DFT results

According to PW91, Li2AsPSe4 [P1, #1] has a hole conductivity effective mass (directional harmonic mean) of 0.541 m0 and a ΔH_mix relative to LiAsSe2 (Cc) and LiPSe2 (Cc) of 1.081 meV per atom.